First-principles data

Al₂PAs (P4̄m2), V_As[0], supercell size: 32 atoms, reference: pure elements | LDA (remark: doubtful: it includes the strain energy of another functional's geometry) | formation enthalpy 4.32 eV
GaAl₃As₄ (P4̄3m) | HSE (remark: doubtful: it includes the strain energy of another functional's geometry) | E_mix (ref. AlAs and GaAs, both F4̄3m) 1.965 meV/atom